| Formula | Space group | Theory | Remark | Net magnetic moment [μB per atom] |
|---|---|---|---|---|
| Fe2Zn3 | I4/mmm | r²SCAN+rVV10 | - | 1.05 |
| arsenic | R-3m | DFT-r2SCAN | - | 0.00 |
| lead metasilicate | P2/c | r²SCAN0 | - | 0.00 |
| Bi2Cu5B4O14 | P-1 | r²SCAN+U | the magnetic order is undecided | 0.04 |
| Sr3CdO4 | Pm-3m | r²SCANh | - | 0.00 |
| LuPdGa | Pnma | DFT-r2SCAN | - | 0.00 |
| Bi2O2(BO3) | Cmc2_1 | r²SCAN+rVV10 | - | 0.00 |
| LiTlSnO4 | Pmc2_1 | DFT-HSE06 | - | 0.00 |
| Fe3CoB4 | Pm | DFT-r2SCAN | - | 0.00 |
| Sc7Ga2Te2 | C2/m | r²SCAN+rVV10 | the magnetic order is undecided | 0.23 |
| LiBeP | P4/nmm | DFT-r2SCAN | - | 0.00 |
| Tl2HgSnS4 | I-42m | r²SCAN+rVV10 | - | 0.00 |
| lithium hexaboride | Pm-3m | DFT-r2SCAN | - | 0.00 |
| Li2HgSnTe4 | I-42m | DFT-r2SCAN | - | 0.00 |
| Cs5Te3 | I4/m | DFT-r2SCAN | - | 0.00 |
| Tl3Sn2Bi4 | Cccm | r²SCAN+rVV10 | - | 0.00 |